First-principles data

[r²SCAN] Cu2HgSnTe4 (I-42m): mean atomic volume = 30.2 Å³/atom
[r2SCAN+rVV10] La2CuTe4 (P21): mean atomic volume = 30.5 Å³/atom
[the study of doping limits (r2SCAN, against HSE06's band edges)] FeSi-type ruthenium monosilicide (P213): n-type dopability limit below the conduction-band minimum (CBM) = -0.30 eV, p-type doping limit relative to the valence band maximum = -1.18 eV
[G₀W₀@r2SCAN (with r2SCAN's spin-orbit coupling added)] Ba3Te2O9 (P63/mmc): theoretical minimum direct band gap (G0W0+SOC) = 5.34 eV, smallest vertical gap minus band gap by single-shot GW including spin-orbit effects = 0.00 eV
[r²SCAN] La16IrSi11 (211) surface (P-4): E_surf = 0.96 J/m²
[r2SCAN+D4] TiTe5 (Cmcm): exfoliation energy = 14.4 meV/Å², E_exf (no vdW term) = 4.3 meV/Å²
[G0W0 with spin-orbit coupling] Mg2HgTe3 (Cc): theoretical energy gap = 2.21 eV
[r2SCAN+rVV10] Zn4Se3S (P-43m): elongation of the crystal's equilibrium form = 1, flatness of the equilibrium crystal shape = 1, fraction of the Wulff shape covered by the predominant {hkl} family = 98.6 %, area-averaged γ of the equilibrium crystal shape (ECS) = 0.58 J/m², energy of formation of a 5 nm nanocrystal = -0.752 eV/atom, degree of sphericity of the equilibrium crystal habit = 0.91
[r²SCAN] Tm2Mo2C3 (C2/m): bulk modulus B0 = 174 GPa
[r2SCAN+rVV10] AgZnInTe3 (Cm), point defect V(Te)^{×}: ΔM_tot per vacancy = 0.00 μB
[r2SCAN+rVV10] Sr5In2Bi6 (120) surface (Pbam): E_surf = 0.52 J/m²
[r2SCAN+rVV10] ullmannite-type PdSbSe: ΔHf = -0.45 eV/atom
[r²SCAN] Rh4SnSb3 (Pm): net magnetic moment μ = 0.00 Bohr magnetons per atom
[r²SCAN] Y2Cd3Si (Pmc21): ΔHf = -0.43 eV/atom
[PBEsol] D019 ZrNi3 (P63/mmc): theoretical energy gap = 0.00 eV
[HSE06] MnSc7W12O48 (P1): theoretical minimum direct band gap = 3.26 eV